Crystal & Symmetry & Case & Method & Remark & Si-29 contact hyperfine constant [MHz] & Silicon-29 dipolar hyperfine coupling constant (A∥ − A$_{iso}$)/2 [MHz] \\
\hline
3C-SiC & - & interstitial N, 3C polytype, charge 0, spin 1/2, about C2v symmetry, nucleus: Si with 4 C at 1.85 to 1.89 Å, 4.41 Å from the atom with the most spin, mean of 4 alike & PBEsol on HSE06 geometries & the isotropic part lacks core polarization & -9.23 & -1.23 \\
diamond cubic Si & Fd-3m & Al on Si's site next to interstitial Ni, charge 0, spin 1/2, about Cs symmetry, nucleus: Si with 4 Si at 2.34 to 2.45 Å and 1 Ni at 2.38 Å, 2.38 Å from the atom with the most spin, mean of 2 alike & DD-PBE0 on HSE06 geometries & the isotropic part lacks core polarization & 10.3 & 1.21 \\
β-Si$_3$N$_4$ & - & pair made of a C substitutional on N and an Al substitutional on Si, charge +1, spin 1/2, on the N site with 3 Si at a mean 1.73 Å, about C1 symmetry, nucleus: Si with 3 N at 1.71 to 1.73 Å and 1 C at 1.93 Å, 1.93 Å from the atom with the most spin, the higher in isotropic coupling's size of 2 such & PBEsol on HSE06 geometries & the isotropic part lacks core polarization & 16.2 & -1.55 \\
alpha-quartz SiO$_2$ & - & pair made of a Si vacancy and a Zr substitutional on Si, charge -1, spin 1/2, about C1 symmetry, nucleus: Si with 4 O at 1.59 to 1.71 Å, 2.43 Å from the atom with the most spin & HSE06 & the isotropic part lacks core polarization & 10.1 & -0.56 \\